First-principles data

Task: estimate the r2SCAN ΔSCF result for an O atom (neighbours Zn at 1.93 Å (which has 4 O), Zn at 2.05 Å (4 O), In at 2.18 Å (6 O), In at 2.39 Å (6 O); 2.59 Å from the defect) at an O vacancy (charge 0; the missing O was bonded to 1 In, 1 Ga and 2 Zn; nearest metals Ga at 1.5 Å, Zn at 1.8 Å, In at 2.3 Å, Zn at 2.6 Å and Ga at 3.4 Å) in amorphous InGaZnO4 generated with a cooling rate of 270 K/ps (remark: not checked against measurements; a learned potential made the glass; the structure isn't a minimum in HSE06; includes a lasting rearrangement of the glass).
Answer: core-level O 1s binding-energy shift (relative to its element's mean in the defect-free film) -0.35 eV